First-principles data

According to r²SCAN ΔSCF on r²SCAN+rVV10 geometries, a surface In atom (bonded to 4 O, and to Cl of the adsorbate; 0.8 Å below the adsorbate-free surface's top heavy atom) beside reacted TiCl4 (split into Cl3Ti (on In and O) and Cl (on In)) on bare bixbyite In2O3(111) (coverage 0.56 per nm²) (remark: its lab check passed, but had no case like this; other products may be lower) has a ΔBE(In 3d5/2) vs. the substrate peak of 0.24 eV, an In 3d5/2 XPS shift due to initial-state effects, measured from the substrate's own peak of 0.17 eV and a final-state contribution to the In 3d5/2 core-level shift relative to the substrate peak of 0.07 eV.

At the ωB97M-V//r²SCAN+rVV10 level, the ligand transfer F* + HCOOH → HCOO* + HF, which hands HCOO to a top Zr atom (originally bonded to 6 F) on β-ZrF4(100) (1.54 nm² cell) (remark: not checked against measurements; the product has a lower form) shows a ΔE_rxn (separated reactants → separated products) of 0.52 eV and an energy of the desorbed gaseous product relative to its adsorbed state of 0.83 eV.

At the HSE06 level, the C_Al–Zr_Al pair in alpha-aluminum oxide (charge +1, spin 1/2, about C3 symmetry, nucleus: O with 4 Al at 1.84 to 2.00 Å, 3.86 Å from the atom with the most spin, mean of 3 alike) (remark: this charge is never the stable one) shows a p-orbital spin population in the atom's PAW sphere of 0.003 electrons.

According to ωB97X-D3(BJ), the gas-phase ligand-exchange reaction Mo(CH₂CHCH₂)₄ + Al(CH₃)₃ → Mo(CH₂CHCH₂)₃(CH₃) + Al(CH₂CHCH₂)(CH₃)₂ has a length of the new molybdenum–carbon bond in the first reaction product of 2.15 angstrom, a Mo–C Mayer bond order in the first product (new bond) of 1.09, a net atomic charge of Mo in the first product by Hirshfeld partitioning of 0.54 e, a new Al–C bond length in the second product of 2.00 angstrom, a MBO of the newly formed Al–C bond in product 2 of 1.48 and a Hirshfeld charge of the aluminum atom in the second product of 0.49 e.

At the r²SCAN+rVV10 level, Si(OEt)4 adsorbed on chlorinated rutile TiO2(110), with 2.6 terminal Cl and 2.6 bridging Cl per nm² (coverage 0.87 per nm², intact) shows a shortest bond from adsorbate H to surface Ti of 2.50 angstrom, a largest change in d(Si–O) from the free to the adsorbed molecule of 0.044 angstrom and a largest change in d(C–O) from the free to the adsorbed molecule of 0.020 angstrom.

According to LC-ωPBE-D3(BJ)/SMD//B3LYP-D4 with no outer waters, the aqueous equilibrium [Sb(C2H4NO2)(OH)2(H2O)] + C2H5NO2 ⇌ [Sb(C2H4NO2)2(OH)(H2O)] + H2O (ligand, in any protonation state: glycinate) (remark: not checked against measurements, and ωB97M-V/SMD's mean absolute error on binding constants is 9.3 log units) has a decimal logarithm of the equilibrium constant K at 25 °C of -1.3.

According to r²SCAN+rVV10//rev-vdW-DF2, HfSi₂(s) formation via HfF₄(g) + 8 SiH₂I₂(g) → HfSi₂(s) + 4 SiI₄(g) + 2 SiF₂(g) + 8 H₂(g) (remark: this method missed its lab check, putting depositions too far uphill) has a reaction energy (electronic) of 2.98 eV, a Gibbs free energy of reaction at 200 °C and 1 bar partial pressure of each gas of 0.64 eV, a Gibbs free energy of reaction at 300 °C and 1 bar partial pressure of each gas of 0.22 eV and a Gibbs free energy of reaction at 400 °C and 1 bar partial pressure of each gas of -0.22 eV.

At the GGA-PBEsol level, the S_O–v_O pair in zircon-type hafnium silicate (in the lowest form on its migration path) (remark: not checked against measurements) shows a V_rel (q = 0) of 6.2 Å³.